* *CH2N → *CH2 + *N over Mo(111): harmonic transition-state theory on RPBE//rev-vdW-DF2 log₁₀ of the forward rate constant kf (s⁻¹) at 200 °C 5.1, log₁₀ of the forward rate constant kf (s⁻¹) at 300 °C 6.6, log₁₀ of the forward rate constant kf (s⁻¹) at 400 °C 7.6, log10 of the reverse rate constant in s⁻¹ at 300 °C, per site at unit coverages 0.8
* Si(001)-(2×1) with SB steps lacking rebonded edge atoms and H passivation away from the reaction site, reaction NH3(g) → NH2* + H* (dissociative adsorption) at two neighbouring atoms of a step's edge (bare Si and bare Si), 4.73 nm² surface cell: r2SCAN+rVV10 ZPE shift of the forward reaction barrier, from the adsorbed state -0.18 eV, ZPE correction to the apparent activation barrier, measured from the separated reactants -0.05 eV, ZPE correction to the adsorption energy of the unreacted adsorbed state 0.13 eV, ZPE(product) − ZPE(separated reactants) -0.02 eV
* bare Cu(111), Mo atom (in Cl3MoO; bonded to O and 3 Cl, and to 3 Cu of the surface) of reacted MoOCl4 (split into Cl3MoO (on Cu) and Cl (on Cu)), coverage 1.14 per nm²: RPBE ΔSCF on r2SCAN+rVV10 geometries (remark: its lab check passed, but had no case like this; its calibration, in a metal, may not carry over; other products may be lower; less sure for a transition metal in a compound) Fermi-referenced Mo 3d5/2 XPS binding energy calibrated to a single measured peak 228.92 eV
* wurtzite GaN (P63mc), F on N's site next to Li on Ga's site, in its lowest form at each charge: DD-r2SCAN (remark: not checked against measurements) lowest principal elastic dipole moment at charge +1 and EF = Ev (positive sign: defect expands the lattice) 3.0 eV, median eigenvalue of Pij for q = +1 and EF = Ev (positive = lattice expansion) 9.0 eV, P_max(q = +1, EF = E_VBM), largest eigenvalue of the elastic dipole tensor (positive = expansion) 10.1 eV
* the gas-phase dissociative ionization e⁻ + CoClBr2 → CoClBr⁺ + Br + 2 e⁻: CCSD(T)//ωB97X-D3(BJ) (remark: not checked against measurements; some of this molecule's thresholds have a large triples correction) thermochemical onset at 0 K 11.84 eV
* cubic RuAl (Pm-3m), substitutional argon impurity at the ruthenium site: r2SCAN (remark: not checked against measurements; may not be converged with the cell's size) formation energy relative to the most stable Ar site in the extreme Ru-rich limit, where a native defect has zero formation energy 0.00 eV, formation energy relative to the most stable Ar site in the extreme Al-rich limit, where a native defect has zero formation energy 0.00 eV, E_f − E_f,min for Ar sites at mid-range chemical potentials 0.00 eV
* gas-phase silylation CoCp2 + SiH4 → Co(SiH3)Cp + CpH: ωB97X-D3(BJ) Co–C interatomic distance for the bond that reacts in the first reactant 2.08 Å, Mayer's bond order for the reacting cobalt-carbon bond in the first-listed reactant 2.18, Co Hirshfeld charge (first reactant) 0.12 e, d(H–Si) of the reacting bond in the second reactant 1.48 Å, Mayer bond order (MBO) of the reactive H–Si bond in the second reactant 0.96
* bare Ru(0001), HfI4 adsorbed on a full inhibitor layer of 3-hexyne (bound by hexyne → C6H9* + ½ H2; 3.2 per nm²), 1.57 nm² cell: transition-state theory on optB88-vdW//r2SCAN+rVV10 (remark: not checked against measurements; with estimated vibrations) log10 of the molecular desorption rate constant in s⁻¹ at 150 °C 10.5, log10 of the molecular desorption rate constant in s⁻¹ at 250 °C 11.9, log10 of the molecular desorption rate constant in s⁻¹ at 350 °C 12.8
* baddeleyite-type HfO2, substitutional silicon impurity at the hafnium site neighboring a substitutional zirconium impurity at the hafnium site, charge 0, C1 symmetry, local vibrational mode: the 2nd highest of 2, mainly a stretch of O-Si: r2SCAN (remark: the structure may be metastable in r2SCAN; may lie within the host's longitudinal optical band) fractional contribution to the kinetic energy of the mode from one oxygen atom located 1.66 Å from the defect silicon 0.58, kinetic energy distribution (KED) fraction for the Si atom in the defect 0.24, fractional contribution to the kinetic energy of the mode from one oxygen atom located 1.72 Å from the defect silicon 0.04
* β-Si3N4, substitutional sulfur impurity at the nitrogen site, N site with Si coordination number 3 and average bond distance 1.74 Å, supercell moment 1 μB for charge -2, 0 μB for charge -3, metastable atomic arrangement for charge -3: r2SCAN (remark: it has rearranged away from the named sites; one charge is never the lowest (negative U); such values missed their lab check) 0 K emission peak width (FWHM) for capture of a VBM hole by the -3 charge state 0.54 eV
* gas-phase reaction Si(OMe)4 + H2O → Si(OH)(OMe)3 + MeOH: PBE0-D3(BJ) (remark: not checked against measurements) heat of reaction at 298 K (ΔH, negative if exothermic) 2.4 kJ/mol, reaction entropy at 298 K and 1 bar 26 J/(mol K)
* wurtzite AlN(0001) sandwiched between short-circuited Ru(0001) electrodes, 12 cation planes thick, hcp Ru strained to fit the film, abrupt single-domain model, at the interface that the polarization points away from: r2SCAN+rVV10 (remark: not checked against measurements) d(outermost film cations–first electrode plane) 2.65 Å, corrugation of the electrode plane nearest the film 0.05 Å, QTAIM charge per unit area on the closer half of the electrode 2.92 e/nm², mean N Bader charge (outermost N sites of the film) -2.08 e, z(outermost N) − z(outermost cations) in the film (z pointing outward) 0.60 Å